- Ge-Ge bond cleavage by F⁻ in the germanium cluster model Ge(GeH3)(OH)2-GeH3 in water, microsolvated by 2 extra waters, 1 mol/L etchant, associative route: ωB97M-V/SMD//B3LYP-D4 (remark: this method missed its lab check; the change with temperature is unreliable; ωB97M-V's barriers for Ge and SiGe are far above those from measured etch rates) largest free energy barrier at 80 °C measured from the reactants or any preceding minimum 116.6 kJ mol⁻¹, log10 of the pseudo-first-order Eyring rate constant per bond in s⁻¹ at 80 °C and 1 mol/L etchant -4.4
- the aqueous cleavage of the Si-O bond of Si(OH)F2-OH by HF with HCl, 3 further explicit waters, etchant at 1 mol/L, its parts already together, associative path: ωB97M-V/SMD//B3LYP-D4 (remark: this method missed its lab check; the change with temperature is unreliable) largest free energy barrier at 80 °C measured from the reactants or any preceding minimum 49.6 kJ mol⁻¹, log10(k_Eyring/s⁻¹) per bond at 80 °C with 1 mol/L pre-associated etchant 5.5
- the aqueous cleavage of the Si-O bond of Si(OH)3-OC(O)CH3 (a cluster model of deposited SiO2) by F⁻, 3 further explicit waters, etchant at 1 mol/L, associative path: ωB97M-V/SMD//B3LYP-D4 (remark: this method missed its lab check; the change with temperature is unreliable) largest free energy barrier at 80 °C measured from the reactants or any preceding minimum 38.1 kJ mol⁻¹, log10 of the pseudo-first-order Eyring rate constant per bond in s⁻¹ at 80 °C and 1 mol/L etchant 7.2
- the aqueous cleavage of the Si-N bond of SiF3-NHSiH3 (a cluster model of silicon nitride) by HF2⁻, 4 further explicit waters, etchant at 1 mol/L, associative path: ωB97M-V/SMD//B3LYP-D4 (remark: this method missed its lab check; the change with temperature is unreliable; ωB97M-V's Si-N barriers are far below those from measured etch rates) largest free energy barrier at 80 °C measured from the reactants or any preceding minimum 33.5 kJ mol⁻¹, log10 of the pseudo-first-order Eyring rate constant per bond in s⁻¹ at 80 °C and 1 mol/L etchant 7.9
- aqueous cleavage of the Sc-N bond of ScF2(H2O)-NHSc(OH)2(H2O) (a cluster model of ScN) by H2O2 (keeping its O-O bond), 3 additional explicit water molecules, 1 M etchant, pathway in which the metal first binds the incoming group: ωB97M-V/SMD//B3LYP-D4 (remark: this method missed its lab check; the change with temperature is unreliable; the metal has fewer neighbors than in many solids, so may react far more easily than its film; the metal may hold too few waters; ωB97M-V's barriers on metals are below measured ones; forms with a further bridge, which can be much lower, were left out) largest free energy barrier at 80 °C measured from the reactants or any preceding minimum 50.2 kJ mol⁻¹, log10 of the pseudo-first-order Eyring rate constant per bond in s⁻¹ at 80 °C and 1 mol/L etchant 5.4
- cleavage of the Ge-H bond of Ge(SiH3)3-H (a cluster model of SiGe) by OH⁻ with N(CH3)4⁺ in aqueous solution, 3 extra explicit H2O, [preassociated etchant] = 1 M, direct route, no adduct: ωB97M-V/SMD//B3LYP-D4 (remark: this method missed its lab check; the change with temperature is unreliable; rough, as its top isn't a saddle; ωB97M-V's barriers for Ge and SiGe are far above those from measured etch rates) largest free energy barrier at 80 °C measured from the reactants or any preceding minimum 126.7 kJ mol⁻¹, log10(k_Eyring/s⁻¹) per bond at 80 °C with 1 mol/L pre-associated etchant -5.9
- aqueous-phase scission of the scandium–nitrogen bond in ScF2(H2O)-NHSc(OH)2(H2O) (a molecular model for ScN) by HF, 3 additional explicit water molecules, 1 M etchant, pathway in which the metal first binds the incoming group: ωB97M-V/SMD//B3LYP-D4 (remark: this method missed its lab check; the change with temperature is unreliable; the metal has fewer neighbors than in many solids, so may react far more easily than its film; the metal may hold too few waters; ωB97M-V's barriers on metals are below measured ones; forms with a further bridge, which can be much lower, were left out) largest free energy barrier at 80 °C measured from the reactants or any preceding minimum 56.0 kJ mol⁻¹, log10 of the pseudo-first-order Eyring rate constant per bond in s⁻¹ at 80 °C and 1 mol/L etchant 4.6
- Si-C bond oxidation by H2O2(aq) (low-k organosilicate, cluster model Si(OSiH3)2(OH)-CH3), stepwise oxidation mechanism, 3 additional explicit waters, etchant concentration 1 mol/L: ωB97M-V/SMD//B3LYP-D4 (remark: this method missed its lab check; the change with temperature is unreliable; probably too high, as this functional overestimates saddles with a long O-O bond) largest free energy barrier at 80 °C measured from the reactants or any preceding minimum 186.4 kJ mol⁻¹, log10 of the pseudo-first-order Eyring rate constant per bond in s⁻¹ at 80 °C and 1 mol/L etchant -14.7
- aqueous Mo-O scission with the HF/H3O⁺ pair as the etchant (MoO2(OH)-OMoO2OH cluster for MoO3), explicit solvation by 3 extra waters, 1 molar etchant in preassociated form, bond from metal to entering group formed first: ωB97M-V/SMD//B3LYP-D4 (remark: this method missed its lab check; the change with temperature is unreliable; rough, as its top isn't a saddle; the metal has fewer neighbors than in many solids, so may react far more easily than its film; the metal may hold too few waters; ωB97M-V's barriers on metals are below measured ones; forms with a further bridge, which can be much lower, were left out) largest free energy barrier at 80 °C measured from the reactants or any preceding minimum 33.9 kJ mol⁻¹, log10(k_Eyring/s⁻¹) per bond at 80 °C with 1 mol/L pre-associated etchant 7.8
- F⁻-mediated splitting of SiF3-OSiH3 (SiO2 model cluster) at its Si–O bond under aqueous conditions, A-type (associative) path, +1 explicit H2O, 1 M etchant: ωB97M-V/SMD//B3LYP-D4 (remark: this method missed its lab check; the change with temperature is unreliable; with so few waters the barrier may be far off) effective activation Gibbs energy at 80 °C (maximum rise above the lowest preceding minimum, reactants and off-path minima included) 76.9 kJ mol⁻¹, log10 of the pseudo-first-order Eyring rate constant per bond in s⁻¹ at 80 °C and 1 mol/L etchant 1.5
- Y-O cleavage reaction in the wet etch of Y silicate by aqueous HF2⁻ (model cluster Y(OH)2(H2O)-OSi(OH)3), 3 additional explicit water molecules, 1 M etchant, pathway in which the metal first binds the incoming group: ωB97M-V/SMD//B3LYP-D4 (remark: this method missed its lab check; the change with temperature is unreliable; the metal has fewer neighbors than in many solids, so may react far more easily than its film; the metal may hold too few waters; ωB97M-V's barriers on metals are below measured ones; forms with a further bridge, which can be much lower, were left out) largest free energy barrier at 80 °C measured from the reactants or any preceding minimum 34.1 kJ mol⁻¹, log10 of the pseudo-first-order Eyring rate constant per bond in s⁻¹ at 80 °C and 1 mol/L etchant 7.8
- Si-N cleavage reaction in silicon nitride wet etching by aqueous H2PO4⁻ (model cluster Si(NH2)2F-NHSiH3), microsolvated by 3 extra waters, 1 mol/L etchant, associative route: ωB97M-V/SMD//B3LYP-D4 (remark: this method missed its lab check; the change with temperature is unreliable; probably overstates the barrier, as another protonated group would leave first; rough, as its top isn't a saddle; B3LYP-D4 and ωB97M-V disagree, so the saddle may be misplaced; ωB97M-V's Si-N barriers are far below those from measured etch rates) effective activation Gibbs energy at 80 °C (maximum rise above the lowest preceding minimum, reactants and off-path minima included) 64.6 kJ mol⁻¹, log10 of the pseudo-first-order Eyring rate constant per bond in s⁻¹ at 80 °C and 1 mol/L etchant 3.3, effective activation Gibbs energy at 160 °C (maximum rise above the lowest preceding minimum, reactants and off-path minima included) 63.6 kJ mol⁻¹, log10 of the pseudo-first-order Eyring rate constant per bond in s⁻¹ at 160 °C and 1 mol/L etchant 5.3